First-principles data

According to r2SCAN molecular dynamics, the recoil ejection of SiF from the surface of β-Si3N4(0001) with 6.0 F and 6.0 NH per nm² (kick 50° from the outward normal at a random open azimuth to the group SiF as a whole, which has 3 Si-N bonds to the surface and whose Si lies 1.28 Å below the highest atom, 1.50 nm² cell at 0 K) (remark: not checked against measurements) has an estimated final outward KE of escaped SiF following a recoil of 27.73 eV of 1.26 eV and an estimated final outward KE of escaped SiF following a recoil of 29.25 eV of 2.17 eV.